DD-RSH-CAM run on As2Se3 (diarsenic triselenide) (space group C2/m, no. 12), Sn_As defect, at the 4i position with 6 Se nearest neighbours at 2.68 Å on average finished: closest tin–selenium distance, charge state +1 = 2.64 Å, distance of the Sn atom from the lattice site, charge +1 = 0.04 Å, closest tin–selenium distance, charge state -1 = 2.82 Å, distance of the Sn atom from the lattice site, charge -1 = 0.12 Å